First-principles data

1. bond scission of adsorbed Mo(CH2CHCH2) that gives Mo(CH2CHCH)* and H* on molybdenum (110): harmonic transition-state theory on rev-vdW-DF2 (remark: this method missed its lab check on barriers) log10(k1/s⁻¹), forward step, T = 200 °C 5.7, log10(k1/s⁻¹), forward step, T = 300 °C 7.0, log10(k1/s⁻¹), forward step, T = 400 °C 8.0, log10 of the reverse rate constant in s⁻¹ at 300 °C, per site at unit coverages 4.0
2. cyclo[C(C(CH2)(CH3))CHCHC(CH3)CHCH]_ad → cyclo[C(C(CH2)2)CHCHC(CH3)CHCH]_ad + H_ad on the (10-15) surface of Ru: harmonic transition-state theory on r2SCAN+rVV10//rev-vdW-DF2 (remark: the same calculation in rev-vdW-DF2 missed its lab check on barriers) log10(k1/s⁻¹), forward step, T = 200 °C 10.6, log10(k1/s⁻¹), forward step, T = 300 °C 10.9, log10(k1/s⁻¹), forward step, T = 400 °C 11.2, log10 of the reverse rate constant in s⁻¹ at 300 °C, per site at unit coverages 5.3, log10 of the fraction of gas-phase collisions with the surface that lead to reaction at 300 °C 0.0